Simulation summary

formula & case & functional & shortest bond from adsorbate Cl to surface Ni [Å] \\
\hline
atomic Cl adsorbed on bare Ni(111) & coverage 1.20 per nm² & vdW-DF2 & 2.39 \\